La2Ta2O7F2 (C2/m) was studied in r²SCAN, where its distance to the next valence band equals 0.15 eV. Within r2SCAN+rVV10, monoclinic Hg<sub>4</sub>CdAs<sub>2</sub>I<sub>4</sub> (P2<sub>1</sub>) is found to have a nearest neighbours (Hg–As) of 2.51 Å and a nearest neighbours (Cd–I) of 2.78 Å. Within r²SCAN, orthorhombic Zr<sub>2</sub>Co<sub>2</sub>Sn (Cmmm) is found to have a plasma frequency of 3.04 eV, a rms Fermi velocity of 3.02 ×10⁵ m/s, a resistivity times mean free path of 17.8 ×10⁻¹⁶ Ω m², a lowest plasma frequency of 2.04 eV, a highest plasma frequency of 3.85 eV and a resistivity times mean free path along best axis of 11.3 ×10⁻¹⁶ Ω m². Sr2CoB10 (Pbam) was studied in r²SCAN, where its magnetic moment equals 0.00 μB/atom. thulium rhodium carbide (TmRh3C) (Pm-3m) was studied in r²SCAN, where its shear modulus equals 87.8 GPa, its Young's modulus equals 233 GPa, its Poisson ratio equals 0.32, its density equals 11.6 g/cm³, its hydrostatic bulk modulus equals 221 GPa and its universal anisotropy index equals 0.01. tetragonal Sr<sub>2</sub>NiPd<sub>4</sub>Sb<sub>3</sub> (P-4m2) was studied in r²SCAN, where its nearest neighbours (Ni–Pd) equals 2.60 Å, its nearest neighbours (Pd–Sb) equals 2.60 Å and its nearest neighbours (Sr–Ni) equals 3.45 Å. Within r²SCAN, triclinic K<sub>3</sub>NS<sub>2</sub>O<sub>6</sub>·H<sub>2</sub>O (P-1) is found to have an electrons per atom (filled shells, K 3p) of 6.0, a band centre from the valence band top (filled shells, K 3p) of -11.59 eV, an electrons per atom (filled shells, N 2p) of 4.3, a band centre from the valence band top (filled shells, N 2p) of -2.75 eV, an electrons per atom (filled shells, H 1s) of 0.4 and a band centre from the valence band top (filled shells, H 1s) of -7.38 eV. Within r²SCAN, tetragonal Ni<sub>5</sub>Pt<sub>2</sub>GaSi<sub>2</sub> (P4/mbm) is found to have a mean Bader charge (Ni) of -0.09 e, a mean Bader charge (Pt) of -0.91 e, a mean Bader charge (Ga) of 0.49 e and a mean Bader charge (Si) of 0.90 e. triclinic C<sub>18</sub>H<sub>8</sub>F<sub>16</sub>I<sub>2</sub>N<sub>4</sub> (P-1) was studied in r2SCAN+rVV10, where its electron mass (at 22° from a) equals 4.0 m_e and its electron mass (at 8° from [1−10]) equals 11 m_e. Within r²SCAN, orthorhombic Sc<sub>2</sub>HfS<sub>4</sub> (Cmmm) is found to have a quadrupole coupling size (Hf) of 289 MHz and a highest NQR line (Hf) of 61.3 MHz. Ba6Ag2S (P21/c) was studied in r²SCAN, where its volume equals 45.9 Å³/atom. hexagonal TaFeB (P-62m) was studied in r²SCAN, where its volume equals 11.0 Å³/atom. Within r2SCAN shifted to the HSE06 gap, Gd3AuO6 (P-1) is found to have a refractive index at long wavelengths of 2.15, an electronic permittivity of 4.62, a refractive index at 589 nm of 2.21, a birefringence at long wavelengths of 0.259, a birefringence at 589 nm of 0.306 and a Abbe number of 24. Within r²SCAN, tetragonal Y<sub>3</sub>Ni<sub>4</sub>B<sub>4</sub>N<sub>3</sub> (I4/mmm) is found to have a plasma frequency of 4.22 eV, a rms Fermi velocity of 4.52 ×10⁵ m/s, a resistivity times mean free path of 13.1 ×10⁻¹⁶ Ω m², a lowest plasma frequency of 3.87 eV, a highest plasma frequency of 4.38 eV and a resistivity times mean free path along best axis of 12.2 ×10⁻¹⁶ Ω m². orthorhombic Y<sub>3</sub>InS (Cmcm) was studied in r2SCAN+rVV10, where its log moment slope with log volume equals 0.85 and its hydrostatic bulk modulus equals 70.2 GPa. monoclinic LiLuP<sub>2</sub>S<sub>6</sub> (C2/c) was studied in r2SCAN+rVV10, where its mean Bader charge (Li) equals 0.91 e, its mean Bader charge (Lu) equals 2.00 e, its mean Bader charge (P) equals 1.27 e and its mean Bader charge (S) equals -0.91 e. Within r2SCAN+rVV10, monoclinic Ca<sub>4</sub>NS (P2/m) is found to have a mean Bader basin volume (Ca) of 20.3 Å³, a mean Bader basin volume (N) of 22.9 Å³ and a mean Bader basin volume (S) of 34.0 Å³. Within r²SCAN, Sn-119 Mossbauer data on tetragonal Ni<sub>9</sub>Sn<sub>2</sub>Te (P4/mmm) is found to have an isomer shift against CaSnO3 or SnO2 (Sn) of 1.38 mm/s, a quadrupole splitting (Sn) of 0.04 mm/s, a field gradient Vzz (Sn) of -0.52 ×10²¹ V/m² and a field gradient's asymmetry (Sn) of 0.00. orthorhombic Y<sub>6</sub>Rh<sub>2</sub>Al (Immm) was studied in r²SCAN, where its states at the Fermi level per eV per atom of its element (Y 4d) equals 0.79, its states at the Fermi level per eV per atom of its element (Rh 4d) equals 0.16 and its states at the Fermi level per eV per atom of its element (Al 3p) equals 0.37. Within r²SCAN, orthorhombic Ag<sub>2</sub>Te (P2<sub>1</sub>2<sub>1</sub>2<sub>1</sub>) is found to have an interband ε2 (3 eV) of 15 and an interband ε2 (5 eV) of 9.2. Within r2SCAN+rVV10, trigonal TlBiCdCl<sub>6</sub> (P-31c) is found to have a mean Bader basin volume (Tl) of 32.7 Å³, a mean Bader basin volume (Bi) of 20.5 Å³, a mean Bader basin volume (Cd) of 15.9 Å³ and a mean Bader basin volume (Cl) of 33.6 Å³. Within r2SCAN+U, monoclinic BaZnCrF<sub>7</sub> (P2<sub>1</sub>/c) is found to have a distance to the next valence band of its spin of 0.00 eV and a distance to the valence top of the other spin of 1.04 eV. Within r²SCAN, orthorhombic Ca<sub>4</sub>PdAg<sub>3</sub> (Pmm2) is found to have a plasma frequency of 4.34 eV, a rms Fermi velocity of 6.57 ×10⁵ m/s, a resistivity times mean free path of 18.1 ×10⁻¹⁶ Ω m², a lowest plasma frequency of 3.56 eV, a highest plasma frequency of 5.30 eV and a resistivity times mean free path along best axis of 12.6 ×10⁻¹⁶ Ω m². tetragonal VNi<sub>9</sub>Si<sub>2</sub> (P4/mmm) was studied in r²SCAN, where its reflectance (450 nm) equals 62 %, its reflectance (550 nm) equals 67 %, its reflectance (633 nm) equals 68 % and its reflectance (650 nm) equals 68 %.